## Nb5HfC4 in C2/m, (100) facet, 19.9 Å film
DFT-HSE06 results
work function: 4.3 eV

## Mg3ZnGa4 in Immm, (100) surface, 7.5 Å film
r²SCAN+SOC results
work function: 3.4 eV